formula & space group & system & method & result & experimental value \\
\hline
Ag2GaTe3 & Cc & (021) surface & r2SCAN+rVV10 & specific surface energy 0.40 J m⁻² & - \\
wurtzite zinc monoxide & - & - & HSE & theoretical smallest direct band-gap energy E$_{g}$,dir 2.52 eV & band gap = 3.4 eV (0 K) \\
Ni2VTe3 & P21/m & - & r²SCAN & theoretical density 6.60 g cm⁻³; energy relative to competing phases -14 meV/atom; energy of cohesion 3.82 eV per atom; electronic density of states at the Fermi level N(E$_{F}$) 0.40 per eV per atom & - \\
Ca$_{2}$Mn$_{2}$Ni$_{15}$ & R$\bar{3}$m, rhombohedral & - & r²SCAN & site magnetic moment (max.) 3.73 Bohr magnetons; saturation magnetization 0.79 T; Fermi-level spin polarization magnitude 67 %; energy change from FM to the most stable non-FM ordering 18 meV per magnetic atom & - \\
tantalum(III) nitride (TaN) & P6$_{3}$/mmc, hexagonal & - & r²SCAN & theoretical density 15.11 g cm⁻³; energy relative to competing phases 374 meV/atom; energy of cohesion 7.36 eV per atom; electronic density of states at the Fermi level N(E$_{F}$) 0.47 per eV per atom & TaN (hexagonal, P-62m): cohesive energy = 7.8 eV per atom (atomization enthalpy at 298 K, thermochemical cycle); TaN (phase not stated): density = 14.4 g/cm³ \\
Nd$_{5}$ErS$_{8}$ & I$\bar{4}$, tetragonal & - & r2SCAN+rVV10 & theoretical density 6.20 g cm⁻³; energy relative to competing phases 64 meV/atom; electronic density of states at the Fermi level N(E$_{F}$) 0.64 per eV per atom & - \\
Li$_{10}$Mg$_{4}$O$_{9}$ & P4$_{2}$/nmc, tetragonal & - & r²SCAN & total magnetic moment per atom 0.00 μB per atom & - \\
RbKTeO4 & Ama2 & - & r²SCAN & electron polaron level below the CBM 2.59 eV; E$_{ST}$ (electron) 0.66 eV; E$_{CBM}$ − E$_{level}$ for an electron self-trapped on tellurium 0.00 eV & - \\
BaS2 & C2/c & - & r2SCAN+rVV10 & E$_{form}$ -1.69 eV per atom & - \\
MgZn$_{2}$S$_{3}$ & Cc, monoclinic & - & r2SCAN+rVV10 & E$_{form}$ -1.18 eV per atom & - \\
defect chalcopyrite zinc indium telluride & - & - & an optimally tuned hybrid (PBE-based, with a spin-orbit correction) & theoretical difference between the minimum direct gap and the fundamental gap with the optimally tuned hybrid functional 0.00 eV & - \\
Li2Ag2Zn & R-3m & - & r2SCAN+rVV10 & theoretical density 6.47 g cm⁻³; energy relative to competing phases 1 meV/atom; energy of cohesion 2.40 eV per atom; electronic density of states at the Fermi level N(E$_{F}$) 0.28 per eV per atom & - \\
Y$_{3}$RhGa$_{3}$(20$\bar{1}$) & C2/m, monoclinic & - & RPBE & RPBE ΔE$_{ads}$(*N) -1.17 eV & - \\
InAsSe3 & Cmc21 & - & r2SCAN+rVV10 & average volume per atom 24.7 Å3/atom & - \\
Ti2Mo2C3 & C2/m & (31-1) surface & r²SCAN & work function Φ 4.00 eV & - \\
Cr$_{2}$P$_{3}$ & C2/m, monoclinic & spin polarisation off & r²SCAN & average volume per atom 13.0 Å3/atom & - \\
BaCdPF & P4/nmm & - & HSE06 with spin-orbit coupling where it matters, averaged at 300 K, over all directions & average effective mass of holes with the HSE06 hybrid functional 0.76 m0 & - \\
PrYO3 & Pnma & - & r²SCAN & E$_{form}$ -3.69 eV per atom & - \\
NaYbSe$_{2}$ & R$\bar{3}$m, rhombohedral & - & r2SCAN+rVV10 & theoretical density 5.98 g cm⁻³; energy relative to competing phases 10 meV/atom; energy of cohesion 3.97 eV per atom; electronic density of states at the Fermi level N(E$_{F}$) 0.74 per eV per atom & - \\
Li$_{2}$ZnSiS$_{4}$ & I$\bar{4}$, tetragonal & - & r²SCAN & theoretical density 2.53 g cm⁻³; energy relative to competing phases -24 meV/atom; energy of cohesion 3.81 eV per atom & - \\
Sb$_{8}$Se$_{3}$S$_{9}$ & P$\bar{1}$, triclinic & interstitial Na atom & the study of a defect (r2SCAN+rVV10, against HSE06's band edges) & defect formation energy E$_{f}$ (E$_{F}$ at midgap, most favorable chemical potentials) 0.86 eV; ΔE$_{f}$ of the interstitial (E$_{F}$ at mid-gap, μ of the pure element) -1.32 eV & - \\
defect chalcopyrite HgAl$_{2}$S$_{4}$ & - & - & HSE & total magnetic moment per atom 0.00 μB per atom & - \\
HfTiN2 & P4/mmm & dilute H solute & r²SCAN & ΔH$_{sol}$(H on N site) -0.15 eV; solution energy of H on the N site at saturation 0.27 eV; misfit volume of substitutional hydrogen on the nitrogen sublattice -0.5 Å^3 & - \\
Cs2GeO2 & P-1 & (001) surface & r2SCAN+rVV10 & specific surface energy 0.34 J m⁻² & - \\
AgCd$_{2}$GaTe$_{4}$ & I$\bar{4}$2m, tetragonal & - & DD-r2SCANH with spin-orbit coupling & DD-r²SCANH direct–fundamental gap difference E$_{g}$,dir − E$_{g}$ 0.00 eV & - \\
(110) Al8 Fe4 U1 surface & I4/mmm, no. 139 & - & RPBE & RPBE ΔE$_{ads}$(*O) -1.31 eV; RPBE ΔE$_{ads}$(*N) -0.13 eV; difference in energy of adsorption (N minus O) at the GGA-RPBE level 1.185 eV & - \\
KPbVO$_{4}$ & Pnma, orthorhombic & - & r²SCAN & total magnetic moment per atom 0.00 μB per atom & - \\
PmAg4Cd & F-43m & (210) surface & r²SCAN & specific surface energy 1.11 J m⁻² & - \\
barium aluminum silicate (BaAl$_{2}$Si$_{2}$O$_{8}$) & P$\bar{3}$, trigonal & - & r²SCAN & E$_{form}$ -3.27 eV per atom & BaAl2Si2O8 (phase not stated): formation enthalpy = -4222.1 kJ/mol (298 K) \\
GdPt$_{5}$Sb(01$\bar{1}$5) & R$\bar{3}$, rhombohedral & - & r²SCAN & specific surface energy 1.44 J m⁻² & - \\
ZrFeP(101) & Pnma, orthorhombic & - & r2SCAN+rVV10 & work function Φ 3.51 eV & - \\
Ba$_{2}$BiInSe$_{5}$ & Cmc2$_{1}$, orthorhombic & - & r2SCAN+rVV10 & elongation of the Wulff polyhedron 1.02 & - \\